Simulation summary

We ran r²SCAN+SOC on As substituting for Si (next to 1 Fe, 7 Hf and 1 Si) in Hf2FeSi2 [C2/m] (1 in 12) (remark: doubtful: it includes the strain energy of another functional's geometry) and found that its substitution energy is -0.02 eV.
When the (100) surface of Co2RhIr [I-4m2] (7.2-Å-thick slab) is calculated with r2SCAN, the density of states within about 0.2 eV of the Fermi level is 1.061 states/eV per atom, the spin polarisation near the Fermi level is -26.68 % and the largest spin moment on one atom is 2.164 μB.
We ran OFR2 on the (0001) surface of Al2Au3 [R-3m] (10.3-Å-thick slab) and found that its density of states within about 0.2 eV of the Fermi level is 0.296 states/eV per atom.
When Ru3V [Pm-3m] is calculated with PBEsol, the bulk modulus is 306 GPa.